Calculated properties

crystal; system; functional; remark; result
initially clean amorphous HfO2 in which O is replaced by 2 Cl, 7.5 per square nanometre; recoil ejection of HfCl3 from the surface, center-of-mass impulse on HfCl3 along the outward normal, with its Hf atom 1.39 Å below the highest atom and 3 Hf-Cl bonds to the substrate, cell area 1.19 nm², T = 0 K; r²SCAN; "not checked against measurements; a learned potential made the glass"; unrelaxed binding energy of HfCl3 (cost of removal as a neutral unit, all atoms fixed) 6.43 eV
(111)-oriented Si slab with one Si-H bond per top atom, to which 1.7 HF per nm² is then added; recoil ejection of F from the surface, F bonded to 1 surface Si atom and 0.10 Å lower than the highest atom, initial velocity along the outward normal, 1.15 nm² supercell, T = 0 K; PBEsol on r²SCAN geometries; the same calculation in r2SCAN missed its lab check on differences between elements' cohesive energies; unrelaxed removal energy of neutral F (all atoms fixed) 6.90 eV